Simulation summary

monoclinic MnNaO₂ (P2/c); r²SCAN; magnetic moment: 0.0 Bohr magnetons per atom
RhPtAl2 (Cmmm); PBEsol; lowest optical phonon frequency at Γ (imaginary shown as negative): 39.52 cm-1
orthorhombic Li₂KF₃ (Immm), +1.6% (010) biaxial strain; HSE06; length of lattice vector a: 3.529 Å; unit-cell edge length b: 3.993 Å; lattice constant c: 10.08 Å; density ρ: 2.572 g/cm^3; ⟨d_NN⟩: 2.062 Å; min. K–1NN distance: 2.665 Å
In6AsSb5 (P3m1); PET-OMAD-S (machine-learned potential); bulk modulus B: 43 GPa
BaMg2O3 (Immm), +1.6% biaxial strain in the (100) plane; r²SCAN (remark: without LO-TO splitting); highest-frequency Γ mode without LO–TO splitting: 506 cm-1
MgScIrSn (F-43m); MS0; atomic volume: 18 Å^3/atom
Cs3ClBr2 (Immm); r²SCAN; calculated bandgap energy: 5.0 eV
orthorhombic NbInO₄ (Cmcm); PBEsol; low-frequency dielectric constant: 9
cubic Ta₆SeS (Pm-3); PBEsol; calculated bandgap energy: 0.0 eV
monoclinic Zn₃Mg₃GeO₈ (C2/m); rigid-ion Morse (force field); bulk modulus B: 154 GPa
trigonal SnIrBaO₆ (P312); HSEsol (remark: not the ground state); largest local spin magnetic moment μ_spin: 1.372 μ_B
Rb2CsNbO4 (I-42m); PBEsol; elastic constant C33: 26.49 GPa; elastic constant C44: 12.38 GPa; Poisson's ratio (Voigt–Reuss–Hill average): 0.381; longitudinal sound speed in the polycrystalline material: 3.130 km s⁻¹; v_t (polycrystal): 1.372 km s⁻¹; Debye temperature Θ_D from the average sound velocity: 158.8 K
trigonal B₇AlN₄P₄ (P3m1); r²SCAN+rVV10; calculated bandgap energy: 0.0 eV
tetragonal Ga₂Mn₂La (I4/mmm); HSE06 (remark: not the ground state; without LO-TO splitting); highest-frequency Γ mode without LO–TO splitting: 205 cm-1
O1-NiO₂; rev-vdW-DF2; atomic volume: 10 Å^3/atom
monoclinic SnInAg₁₀ (C2/m); HSE06; density of states within about 0.4 eV of the Fermi energy: 0.228 states/eV per atom; enthalpy of mixing ΔH_mix from the Cmmm end members Ag₅Sn and Ag₅In: -0.781 meV atom⁻¹
cubic HgSrKSb (F-43m); PBEsol; directionally averaged hole effective mass (harmonic mean): 0.350 m_e; Hill shear modulus: 19.59 GPa; Hill Young's modulus E_H: 47.70 GPa; elastic constant C11: 50.96 GPa; elastic constant C12: 16.69 GPa
ScGa2AlN4 (P-42m), -0.8% biaxial strain in the (100) plane; PBE0; calculated bandgap energy: 4.5 eV
monoclinic La₄S₂TeSeH₄ (C2/m), -1.5% (010) biaxial strain; r²SCAN; calculated bandgap energy: 2.3 eV
trigonal Sb₃AlN₃P (P3m1); PBEsol; lowest optical phonon frequency at Γ (imaginary shown as negative): -27.50 cm-1
rhombohedral GaZn₃ScS₆ (R3m); r²SCAN+D3(BJ); atomic volume: 20 Å^3/atom
trigonal MoHfN₂ (P312); optB88-vdW; atomic volume: 11 Å^3/atom
rhombohedral Sn₃Si₁₁ (R3m), with the lattice vectors of Ge₃Si₁₁; AM05; density of states within about 0.4 eV of the Fermi energy: 0.110 states/eV per atom
orthorhombic Ta₂O₅ (Pmmn), +0.8% (100) biaxial strain; HSE06+BSE (remark: doubtful: the reference from which the result counts may be unsound); E_b^exc of the direct-exciton ground state: 0.776 eV
rhombohedral Al₂In₃P₄Sb (R3m), +4.5% (0001) biaxial strain; PBEsol (remark: without LO-TO splitting); highest-frequency Γ mode without LO–TO splitting: 418 cm-1
pyrite-type MgO₂, -0.5% (001) biaxial strain; PBEsol; low-frequency dielectric constant: 6
tetragonal Rb₂TeCl₄I₂ (I4/m), with the lattice vectors of Cs₂TeCl₄I₂; r²SCAN-L; calculated smallest valence-to-conduction band gap at the same k-point: 2.122 eV
tetragonal HgCuLiSiS₄ (I-4); HSE06; average electron effective mass: 0.25 m_e
tetragonal Al₂GeTe (I-42d), +2.25% [100]/[001] shear strain; r²SCAN (remark: without LO-TO splitting); highest-frequency Γ mode without LO–TO splitting: 387 cm-1
orthorhombic PbCdGeO₄ (Pmc2₁); mBEEF (remark: doubtful: the cell isn't fully relaxed); formation energy per atom: -1.0 eV atom⁻¹
tetragonal Al₃Sc₂ (P4/m); r²SCAN; atomic volume: 19 Å^3/atom
cubic AuK₄Cl₃ (Pm-3m); r²SCAN+SOC; directionally averaged hole effective mass (harmonic mean): 3.537 m_e